Calculated properties

According to DD-r2SCAN, C on Si's site next to Ti on Si's site in 4H-SiC (P63mc) (in its lowest form at each charge) (remark: not checked against measurements) has a transition level ε(0/−) measured from the VBM of 2.98 eV, a pressure coefficient of ε(0/-1) − EV of 13 meV/GPa and a d[EC − ε(0/-1)]/dP of -9 meV/GPa.